| Crystal | Space group | Method | Mean Bader basin volume (La) [Å³] | Mean Bader basin volume (Ti) [Å³] |
|---|---|---|---|---|
| La8Ti | I4/mmm | r²SCAN | 34.7 | 34.5 |